With HISS, we obtain for Pb₃Zn₃Te₄Se₂ in P1 a calculated band gap Eg of 1.13 eV.
Calculations on CaCl4 in P-1 (on the lattice of SrCl4) with r2SCAN yield a softest optical mode frequency at q = 0 (negative if unstable) of 38.23 cm⁻¹, an average high-frequency dielectric constant of 3.180 and a polarization-averaged long-wavelength refractive index of 1.783.
With rev-vdW-DF2, we obtain for the Pt-Ag-Cu compound Pt₂AgCu in P4mm a calculated band gap Eg of 0.00 eV.
With r2SCAN, we obtain for the sodium magnesium tin selenide Na₂MgSnSe₄ in I4̄ (1 GPa) a softest optical mode frequency at q = 0 (negative if unstable) of 56.88 cm⁻¹.